Task: estimate the r2SCAN+rVV10 result for the reaction HfCp2Me2 → Hf(C5H5)2Me* + Me* (HfCp2Me2 = bis(cyclopentadienyl)dimethylhafnium) on bare TiN(100) (1.16 nm² cell).
Answer: Bader charge on the reacting Ti atom in the transition state 1.78 e, Bader charge on the reacting Hf atom in the transition state 1.91 e and Bader charge on the reacting C atom in the transition state -0.53 e